DFT results

K₃O₉ScTa₂ (#164), zirconium-for-tantalum substitution (Zr_Ta), 1/6 substitution by HISS -> DOS near EF (about ±0.4 eV) 0.480 states/eV per atom
Ni₄PdTi (#216), indium-for-palladium substitution (In_Pd), 1/4 substitution by r²SCAN -> DOS near EF (about ±0.4 eV) 0.842 states/eV per atom
Be₃Nb (#166) by r²SCAN -> DOS near EF (about ±0.4 eV) 0.285 states/eV per atom
Ag₅Ca₆Ir (#12) by mBEEF -> DOS near EF (about ±0.4 eV) 0.548 states/eV per atom
As₃BiHf₄Sc₄ (#107) by EV93 -> DOS near EF (about ±0.4 eV) 0.761 states/eV per atom
Ni₉Sc₂V (#123), zirconium-for-vanadium substitution (Zr_V), 1/4 substitution by HSE -> DOS near EF (about ±0.4 eV) 0.361 states/eV per atom
Ge₇Ir₅ (#107), neutral iridium antisite on the germanium site (Ir_Ge) (site 3 of 3), cell size N_atoms = 36 by SCAN+rVV10 -> DOS near EF (about ±0.4 eV) 0.375 states/eV per atom
BiRh₄Sn₃Sr₂ (#115), neutral tin antisite on the rhodium site (Sn_Rh) (site 2 of 3), cell size N_atoms = 30 by r²SCAN -> DOS near EF (about ±0.4 eV) 0.540 states/eV per atom
Hf₅Ru₆Zr (#65) by optB88-vdW -> DOS near EF (about ±0.4 eV) 0.327 states/eV per atom
CuO (P42/mmc), Ga substituting for Cu, 1 in 16 by HSE -> DOS near EF (about ±0.4 eV) 0.379 states/eV per atom
SSe₇TaW₃ (#8), neutral tungsten vacancy defect (Vac_W) (next to 2 S and 4 Se), cell size N_atoms = 24 by HSE12s (remark: doubtful: the average over energy may be far from the value at the Fermi level itself, and can even change the other way) -> DOS near EF (about ±0.4 eV) 0.246 states/eV per atom
Al₃Rh (#194), silicon-for-aluminum substitution (Si_Al) (3-fold site), 1/24 substitution by HSE -> DOS near EF (about ±0.4 eV) 0.193 states/eV per atom
InIr₂Sc₄ (#166), neutral scandium vacancy defect (Vac_Sc) (10-fold site), cell size N_atoms = 49 by r2SCAN+SOC -> DOS near EF (about ±0.4 eV) 0.591 states/eV per atom
GdMn₃O₁₂V₄ (#204), cobalt-for-manganese substitution (Co_Mn), 1/6 substitution by r²SCAN -> DOS near EF (about ±0.4 eV) 0.364 states/eV per atom, spin polarisation in the vicinity of the Fermi level 96.52 %, net magnetic moment of the simulation cell (spin only) 52 μB, maximum site-projected spin moment 7.013 μB
GaNi₂Sc₃ (#123), copper-for-nickel substitution (Cu_Ni), 1/8 substitution by r²SCAN -> DOS near EF (about ±0.4 eV) 0.602 states/eV per atom
AgAl₂Pd₆ (#69) by LDA (VWN) -> DOS near EF (about ±0.4 eV) 0.376 states/eV per atom
AgLaMgSi₂ (#119) by GGA-PBEsol -> DOS near EF (about ±0.4 eV) 0.408 states/eV per atom
N₂SSbTi₄ (#187), neutral interstitial carbon atom (Cᵢ), cell size N_atoms = 32 by r2SCAN+SOC -> DOS near EF (about ±0.4 eV) 0.439 states/eV per atom
USiO4 (I41/a) by r²SCAN (remark: doubtful) -> DOS near EF (about ±0.4 eV) 0.352 states/eV per atom, spin polarisation in the vicinity of the Fermi level 100 %
Ga₃Sb₃Sc₁₀ (#189), neutral scandium antisite on the gallium site (Sc_Ga), cell size N_atoms = 32 by HSE -> DOS near EF (about ±0.4 eV) 0.577 states/eV per atom
Nb₅Ru₃ (#65) by GGA-PBEsol -> DOS near EF (about ±0.4 eV) 0.823 states/eV per atom
B2 RuV, hafnium-for-ruthenium substitution (Hf_Ru), with 25% hafnium by MS2 -> DOS near EF (about ±0.4 eV) 0.778 states/eV per atom
Al₂C₃Hf₂Ti₃ (#160), nitrogen-for-carbon substitution (N_C) (next to 6 Hf), 1/12 substitution by r2SCAN+SOC -> DOS near EF (about ±0.4 eV) 0.309 states/eV per atom
CdCu₂Yb₅ (#140), neutral cadmium antisite on the ytterbium site (Cd_Yb) (14-fold site), cell size N_atoms = 32 by HSE (remark: doubtful) -> DOS near EF (about ±0.4 eV) 0.513 states/eV per atom